Relaxed structures from a DFT study of Mg on Ga's site at the P core of the Lomer edge dislocation in GaP (F-43m)

They can include metastable forms and reference structures, such as a clean host or a free molecule. Learned potentials proposed many of the starting structures, and made any amorphous part.

The defect in the dipole's cell (Ga279MgP280, charge +1), relaxed in r2SCAN:
560
Lattice="19.1433 -19.3605 -1.9294 19.1434 19.3605 1.9258 0 0 15.4207" pbc="T T T"
Ga 19.173 -17.296 -0.003
P 17.375 -15.854 -0.001
P 21.187 -15.916 -0.005
Ga 19.666 -11.767 -0.005
Ga 23.503 -11.807 -0.006
Ga 15.914 -11.67 -0.005
Ga 12.148 -11.507 -0.003
P 25.495 -10.462 -0.005
P 21.601 -10.389 -0.006
P 10.208 -10.251 -0.001
P 14.079 -10.258 -0.005
P 17.823 -10.333 -0.006
Ga 8.281 -6.418 0.002
Ga 12.125 -6.417 -0.004
Ga 15.882 -6.305 -0.007
Ga 19.607 -6.224 -0.004
Ga 23.469 -6.206 -0.005
Ga 27.409 -6.131 0.017
Ga 31.295 -6.132 0.018
P 10.205 -5.17 -0.001
P 6.453 -5.022 0.004
P 13.956 -5.02 -0.006
P 17.666 -4.839 -0.004
P 21.474 -4.827 -0.004
P 25.363 -4.771 -0.01
P 33.338 -4.771 -0.009
P 29.352 -4.715 0.033
Ga 8.984 -1.201 0.001
Ga 11.413 -1.202 -0.002
Ga 5.315 -0.789 0
Ga 15.092 -0.79 -0.001
Ga 1.469 -0.711 -0.001
Ga 18.944 -0.712 0
Ga 22.822 -0.668 -0.002
Ga 35.884 -0.665 -0.005
Ga 26.721 -0.555 -0.006
Ga 31.984 -0.555 -0.011
P 18.783 -18.643 1.923
Ga 21.401 -14.551 1.922
Ga 17.59 -14.501 1.926
P 23.41 -13.207 1.921
P 19.547 -13.133 1.923
P 15.836 -12.991 1.923
Ga 10.207 -8.963 1.926
Ga 14.076 -8.967 1.922
Ga 17.833 -8.994 1.921
Ga 21.611 -8.999 1.922
Ga 25.489 -9.037 1.931
P 8.27 -7.704 1.929
P 12.144 -7.703 1.924
P 15.95 -7.619 1.921
P 19.697 -7.592 1.923
P 23.537 -7.616 1.923
P 27.408 -7.586 1.932
Ga 10.196 -3.896 1.927
Ga 6.557 -3.714 1.933
Ga 13.845 -3.71 1.921
Ga 17.477 -3.484 1.923
Ga 21.296 -3.453 1.923
Ga 25.234 -3.376 1.916
Ga 33.47 -3.375 1.916
Ga 29.354 -3.281 1.913
P 8.448 -2.44 1.927
P 11.952 -2.442 1.927
P 4.905 -2.127 1.927
P 15.504 -2.127 1.926
P 19.289 -2.062 1.926
P 23.147 -2.03 1.924
P 35.555 -2.029 1.921
P 27.149 -1.925 1.912
P 31.555 -1.924 1.91
Ga 7.862 1.828 1.926
Ga 12.54 1.825 1.929
Ga 3.888 2.016 1.926
Ga 16.521 2.012 1.929
Ga 20.384 2.061 1.929
Ga 24.159 2.132 1.935
Ga 34.541 2.133 1.929
Ga 27.702 2.57 1.919
Ga 31 2.572 1.919
P 10.205 2.978 1.927
P 5.995 3.325 1.923
P 14.415 3.319 1.931
P 18.368 3.44 1.931
P 22.182 3.505 1.933
P 25.758 3.772 1.928
P 32.943 3.774 1.924
P 29.35 4.123 1.926
Ga 8.273 7.416 1.926
Ga 12.141 7.416 1.928
Ga 16.052 7.551 1.93
Ga 19.89 7.59 1.931
Ga 23.643 7.689 1.929
Ga 27.411 7.853 1.926
P 10.207 8.878 1.926
P 14.062 8.898 1.928
P 17.956 8.968 1.93
P 21.734 9.025 1.931
P 25.48 9.101 1.929
Ga 19.949 13.136 1.929
Ga 23.67 13.052 1.931
Ga 16.09 13.155 1.927
P 18.083 14.532 1.926
P 21.889 14.519 1.927
P 17.365 -15.862 3.85
P 21.182 -15.919 3.848
Ga 19.665 -11.767 3.849
P 21.6 -10.389 3.849
P 17.822 -10.332 3.849
Ga 15.883 -6.304 3.848
Ga 23.464 -6.211 3.85
P 13.957 -5.019 3.85
P 25.362 -4.772 3.849
P 33.34 -4.772 3.849
Ga 35.862 -0.67 3.848
Ga 26.789 -0.587 3.843
Ga 31.915 -0.587 3.841
P 34.044 0.793 3.849
P 30.473 1.293 3.85
Ga 19.166 -17.3 3.85
Ga 23.498 -11.812 3.852
Ga 15.913 -11.669 3.85
Ga 12.148 -11.505 3.852
P 25.491 -10.47 3.855
P 14.079 -10.257 3.85
P 10.208 -10.25 3.854
Ga 8.281 -6.417 3.857
Ga 12.125 -6.416 3.851
Ga 19.608 -6.223 3.85
Ga 27.385 -6.137 3.85
Ga 31.317 -6.136 3.851
P 10.205 -5.17 3.854
P 6.453 -5.022 3.859
P 17.668 -4.839 3.851
P 21.478 -4.827 3.851
P 29.351 -4.663 3.866
Ga 8.984 -1.2 3.855
Ga 11.414 -1.202 3.853
Ga 5.31 -0.79 3.855
Ga 15.097 -0.791 3.853
Ga 1.458 -0.713 3.854
Ga 18.954 -0.714 3.854
Ga 22.84 -0.671 3.852
P 7.418 0.505 3.851
P 12.99 0.499 3.857
P 3.511 0.669 3.852
P 16.9 0.666 3.856
P 20.775 0.716 3.855
P 24.658 0.791 3.853
P 28.231 1.293 3.85
Ga 10.206 4.451 3.855
Ga 6.157 4.712 3.852
Ga 14.252 4.708 3.858
Ga 18.153 4.806 3.858
Ga 21.967 4.858 3.86
Ga 25.66 5.091 3.854
Ga 33.042 5.093 3.85
Ga 29.352 5.365 3.853
P 8.249 5.963 3.853
P 12.163 5.963 3.855
P 16.144 6.149 3.858
P 20.009 6.224 3.859
P 23.722 6.368 3.857
P 27.419 6.575 3.855
P 31.283 6.576 3.851
Ga 10.207 10.323 3.858
Ga 14.068 10.324 3.862
Ga 17.945 10.36 3.857
Ga 21.722 10.363 3.859
Ga 25.479 10.392 3.857
P 16.02 11.744 3.855
P 23.606 11.738 3.858
P 12.149 11.774 3.862
P 19.859 11.767 3.857
Ga 18.262 15.908 3.852
Ga 22.077 15.876 3.855
P 20.266 17.299 3.852
P 18.783 -18.643 5.779
Ga 21.398 -14.554 5.776
Ga 17.589 -14.501 5.774
P 23.407 -13.212 5.776
P 19.546 -13.134 5.775
P 15.836 -12.991 5.777
Ga 10.207 -8.963 5.782
Ga 14.077 -8.967 5.778
Ga 17.834 -8.994 5.776
Ga 21.611 -9 5.777
Ga 25.49 -9.032 5.779
P 8.27 -7.704 5.785
P 12.144 -7.703 5.779
P 15.95 -7.619 5.776
P 19.698 -7.591 5.778
P 23.538 -7.615 5.779
P 27.418 -7.573 5.78
Ga 10.196 -3.896 5.782
Ga 6.556 -3.713 5.788
Ga 13.846 -3.71 5.776
Ga 17.479 -3.484 5.779
Ga 21.3 -3.454 5.78
Ga 25.236 -3.379 5.78
Ga 33.468 -3.378 5.78
Ga 29.352 -3.235 5.78
P 8.448 -2.44 5.781
P 11.952 -2.442 5.782
P 4.903 -2.127 5.782
P 15.506 -2.127 5.782
P 19.293 -2.062 5.782
P 23.152 -2.031 5.781
P 35.549 -2.03 5.779
P 27.156 -1.927 5.78
P 31.546 -1.927 5.779
Ga 7.861 1.827 5.78
Ga 12.542 1.823 5.783
Ga 3.884 2.014 5.78
Ga 16.525 2.011 5.783
Ga 20.39 2.059 5.783
Ga 24.176 2.117 5.782
Ga 34.526 2.118 5.777
Ga 27.702 2.569 5.78
Ga 31.001 2.569 5.779
P 10.205 2.975 5.781
P 5.992 3.322 5.778
P 14.417 3.317 5.785
P 18.373 3.438 5.784
P 22.193 3.496 5.784
P 25.76 3.772 5.782
P 32.943 3.773 5.778
P 29.351 4.12 5.78
Ga 8.271 7.41 5.782
Ga 12.141 7.411 5.784
Ga 16.056 7.546 5.787
Ga 19.89 7.591 5.786
Ga 23.644 7.69 5.784
Ga 27.411 7.855 5.781
P 10.207 8.872 5.783
P 14.065 8.89 5.787
P 17.956 8.968 5.785
P 21.734 9.025 5.786
P 25.48 9.102 5.784
Ga 16.095 13.149 5.781
Ga 19.948 13.136 5.784
Ga 23.669 13.053 5.787
P 18.079 14.533 5.781
P 21.887 14.52 5.783
Ga 19.172 -17.297 7.704
P 17.374 -15.854 7.701
P 21.186 -15.917 7.704
Ga 19.664 -11.768 7.703
Ga 23.498 -11.813 7.702
Ga 15.913 -11.67 7.705
Ga 12.148 -11.507 7.707
P 25.491 -10.47 7.702
P 21.599 -10.39 7.704
P 10.208 -10.251 7.709
P 14.079 -10.258 7.705
P 17.822 -10.333 7.704
Ga 8.281 -6.417 7.712
Ga 12.125 -6.416 7.706
Ga 15.883 -6.304 7.703
Ga 19.608 -6.223 7.706
Ga 23.464 -6.211 7.708
Ga 27.385 -6.137 7.709
Ga 31.317 -6.136 7.709
P 10.205 -5.17 7.71
P 6.453 -5.022 7.714
P 13.957 -5.019 7.705
P 17.668 -4.839 7.707
P 21.478 -4.827 7.708
P 25.362 -4.773 7.71
P 33.34 -4.772 7.71
P 29.351 -4.663 7.693
Ga 8.983 -1.2 7.71
Ga 11.414 -1.202 7.708
Ga 5.31 -0.79 7.71
Ga 15.097 -0.791 7.708
Ga 1.458 -0.713 7.71
Ga 18.954 -0.714 7.709
Ga 22.84 -0.671 7.711
Ga 35.862 -0.67 7.708
Ga 26.789 -0.587 7.718
Ga 31.915 -0.587 7.716
P 7.418 0.505 7.707
P 12.99 0.499 7.713
P 3.511 0.669 7.707
P 16.9 0.666 7.712
P 20.774 0.716 7.711
P 24.658 0.791 7.711
P 34.044 0.793 7.706
P 28.231 1.293 7.71
P 30.472 1.293 7.709
Ga 10.206 4.448 7.709
Ga 6.156 4.709 7.706
Ga 14.252 4.706 7.712
Ga 18.155 4.804 7.712
Ga 21.967 4.857 7.708
Ga 25.661 5.091 7.709
Ga 33.042 5.093 7.705
Ga 29.351 5.364 7.707
P 8.249 5.959 7.708
P 12.163 5.959 7.71
P 16.147 6.144 7.713
P 20.009 6.223 7.712
P 23.722 6.367 7.711
P 27.419 6.575 7.708
P 31.283 6.576 7.705
Ga 10.207 10.321 7.709
Ga 14.067 10.329 7.711
Ga 17.945 10.359 7.712
Ga 21.721 10.364 7.713
Ga 25.479 10.392 7.712
P 16.02 11.744 7.711
P 23.605 11.738 7.713
P 12.14 11.788 7.71
P 19.858 11.767 7.712
Ga 18.258 15.907 7.709
Ga 22.074 15.876 7.71
P 20.262 17.298 7.707
P 18.797 -18.638 9.633
Ga 21.402 -14.55 9.632
Ga 17.591 -14.5 9.631
P 23.411 -13.206 9.632
P 19.549 -13.133 9.631
P 15.837 -12.992 9.633
Ga 10.207 -8.964 9.637
Ga 14.076 -8.968 9.632
Ga 17.833 -8.995 9.631
Ga 21.611 -8.999 9.632
Ga 25.489 -9.037 9.627
P 8.27 -7.705 9.639
P 12.144 -7.704 9.634
P 15.949 -7.62 9.631
P 19.697 -7.592 9.633
P 23.537 -7.616 9.635
P 27.408 -7.587 9.627
Ga 10.196 -3.896 9.637
Ga 6.556 -3.714 9.643
Ga 13.845 -3.71 9.631
Ga 17.477 -3.484 9.635
Ga 21.296 -3.453 9.637
Ga 25.234 -3.376 9.644
Ga 33.47 -3.375 9.644
Ga 29.354 -3.281 9.646
P 8.448 -2.44 9.636
P 11.952 -2.442 9.638
P 4.905 -2.127 9.638
P 15.504 -2.127 9.637
P 19.289 -2.062 9.637
P 23.147 -2.03 9.638
P 35.555 -2.029 9.636
P 27.149 -1.925 9.649
P 31.555 -1.924 9.649
Ga 7.862 1.827 9.635
Ga 12.541 1.824 9.639
Ga 3.887 2.015 9.635
Ga 16.521 2.012 9.638
Ga 20.384 2.06 9.637
Ga 24.159 2.132 9.629
Ga 34.541 2.133 9.625
Ga 27.702 2.57 9.641
Ga 30.999 2.572 9.64
P 10.205 2.976 9.637
P 5.994 3.323 9.634
P 14.415 3.318 9.641
P 18.369 3.439 9.64
P 22.182 3.504 9.635
P 25.758 3.772 9.636
P 32.943 3.774 9.632
P 29.35 4.122 9.634
Ga 8.271 7.41 9.634
Ga 12.142 7.41 9.636
Ga 16.056 7.545 9.638
Ga 19.891 7.589 9.64
Ga 23.644 7.689 9.639
Ga 27.411 7.853 9.636
P 10.207 8.871 9.636
P 14.065 8.89 9.635
P 17.956 8.967 9.64
P 21.734 9.024 9.64
P 25.48 9.101 9.639
Ga 16.095 13.149 9.639
Ga 19.948 13.136 9.639
Ga 23.669 13.053 9.641
P 18.079 14.533 9.638
P 21.887 14.52 9.638
Ga 27.408 -6.132 11.542
Ga 31.295 -6.133 11.543
P 29.351 -4.716 11.526
Ga 19.175 -17.295 11.561
P 17.377 -15.854 11.561
P 21.189 -15.915 11.56
Ga 19.666 -11.767 11.559
Ga 23.503 -11.807 11.561
Ga 15.914 -11.67 11.56
Ga 12.149 -11.507 11.563
P 25.495 -10.462 11.562
P 21.601 -10.389 11.56
P 10.208 -10.252 11.564
P 14.079 -10.258 11.56
P 17.823 -10.333 11.559
Ga 8.281 -6.418 11.567
Ga 12.125 -6.417 11.561
Ga 15.882 -6.305 11.558
Ga 19.606 -6.224 11.56
Ga 23.469 -6.206 11.562
P 10.205 -5.17 11.565
P 6.454 -5.022 11.569
P 13.955 -5.02 11.56
P 17.666 -4.839 11.562
P 21.474 -4.828 11.564
P 25.363 -4.771 11.569
P 33.339 -4.771 11.569
Ga 8.984 -1.201 11.566
Ga 11.414 -1.202 11.563
Ga 5.315 -0.789 11.565
Ga 15.092 -0.79 11.563
Ga 1.469 -0.711 11.564
Ga 18.944 -0.712 11.564
Ga 22.822 -0.668 11.565
Ga 35.884 -0.665 11.561
Ga 26.721 -0.555 11.567
Ga 31.984 -0.555 11.569
P 7.421 0.506 11.562
P 12.987 0.5 11.568
P 3.518 0.67 11.562
P 16.893 0.668 11.567
P 20.762 0.72 11.565
P 24.623 0.815 11.553
P 34.08 0.816 11.55
P 28.228 1.287 11.563
P 30.476 1.287 11.561
Ga 10.206 4.451 11.565
Ga 6.158 4.712 11.562
Ga 14.251 4.708 11.568
Ga 18.152 4.807 11.567
Ga 21.966 4.858 11.566
Ga 25.659 5.09 11.564
Ga 33.044 5.091 11.561
Ga 29.352 5.364 11.563
P 8.25 5.964 11.564
P 12.163 5.963 11.566
P 16.144 6.15 11.569
P 20.008 6.223 11.568
P 23.721 6.367 11.567
P 27.418 6.574 11.564
P 31.284 6.574 11.561
Ga 10.207 10.322 11.561
Ga 14.068 10.324 11.559
Ga 17.945 10.359 11.567
Ga 21.722 10.363 11.568
Ga 25.479 10.391 11.567
P 16.02 11.743 11.566
P 23.606 11.738 11.568
P 12.149 11.774 11.557
P 19.859 11.766 11.566
Ga 18.261 15.908 11.566
Ga 22.076 15.876 11.566
P 20.266 17.299 11.564
P 18.797 -18.638 13.49
Ga 17.592 -14.5 13.489
Ga 21.403 -14.55 13.488
P 23.412 -13.206 13.487
P 19.549 -13.133 13.488
P 15.837 -12.991 13.488
Ga 10.207 -8.964 13.492
Ga 14.077 -8.968 13.488
Ga 17.834 -8.994 13.486
Ga 21.613 -8.998 13.488
Ga 25.501 -9.021 13.489
Ga 29.35 -9.027 13.49
P 8.27 -7.705 13.495
P 12.144 -7.704 13.489
P 15.95 -7.62 13.486
P 19.698 -7.591 13.488
P 23.539 -7.614 13.489
P 27.421 -7.563 13.49
Ga 10.195 -3.897 13.492
Ga 6.559 -3.714 13.498
Ga 13.841 -3.711 13.486
Ga 17.466 -3.485 13.489
Ga 21.271 -3.452 13.49
Ga 25.194 -3.35 13.49
Ga 33.507 -3.348 13.49
Mg 29.348 -3.113 13.489
P 8.449 -2.44 13.492
P 11.95 -2.442 13.493
P 4.91 -2.126 13.493
P 15.497 -2.126 13.492
P 19.273 -2.06 13.492
P 23.109 -2.029 13.491
P 35.59 -2.026 13.489
P 27.023 -1.853 13.491
P 31.672 -1.857 13.489
Ga 7.864 1.828 13.491
Ga 12.54 1.825 13.494
Ga 3.89 2.016 13.491
Ga 16.52 2.013 13.494
Ga 20.382 2.062 13.494
Ga 24.161 2.131 13.493
Ga 34.543 2.133 13.488
Ga 27.704 2.568 13.49
Ga 30.999 2.567 13.49
P 10.205 2.978 13.493
P 5.996 3.325 13.489
P 14.414 3.319 13.497
P 18.367 3.441 13.496
P 22.182 3.504 13.495
P 25.76 3.772 13.492
P 32.942 3.772 13.488
P 29.352 4.121 13.49
Ga 8.273 7.416 13.491
Ga 12.14 7.416 13.493
Ga 16.052 7.551 13.496
Ga 19.89 7.59 13.496
Ga 23.643 7.689 13.494
Ga 27.411 7.853 13.492
P 10.207 8.878 13.493
P 14.062 8.898 13.494
P 17.955 8.968 13.496
P 21.734 9.025 13.496
P 25.479 9.101 13.494
Ga 19.949 13.136 13.493
Ga 23.671 13.052 13.496
Ga 16.09 13.155 13.493
P 18.083 14.532 13.493
P 21.889 14.519 13.493
P 7.421 0.506 15.417
P 12.987 0.501 15.423
P 3.518 0.67 15.418
P 16.893 0.668 15.423
P 20.762 0.72 15.422
P 24.623 0.815 15.432
P 34.08 0.816 15.426
P 28.227 1.287 15.418
P 30.476 1.287 15.418
Ga 10.206 4.452 15.42
Ga 6.159 4.713 15.418
Ga 14.25 4.709 15.423
Ga 18.152 4.807 15.423
Ga 21.966 4.858 15.423
Ga 25.659 5.09 15.42
Ga 33.044 5.091 15.415
Ga 29.352 5.364 15.417
P 8.25 5.965 15.419
P 12.163 5.965 15.421
P 16.143 6.15 15.424
P 20.008 6.224 15.424
P 23.721 6.367 15.422
P 27.418 6.574 15.419
P 31.284 6.575 15.416
Ga 14.058 10.339 15.421
Ga 17.943 10.361 15.423
Ga 21.721 10.364 15.424
Ga 25.479 10.391 15.422
P 16.019 11.746 15.421
P 23.606 11.738 15.424
P 12.138 11.797 15.42
P 19.858 11.767 15.422
Ga 18.283 15.909 15.42
Ga 22.085 15.875 15.421
P 20.28 17.3 15.418
